Simulation summary

Formula	Symmetry	Case	Functional	Hole effective mass (harmonic mean over directions) [m_0]	Energy relative to the unstrained structure [meV per atom]	Uniaxial stress (tension positive) [GPa]
LuNaSSe	I4$_1$md, No. 109	[110] axis strained uniaxially by +1%	PBE+D3	0.512	0.739	1.034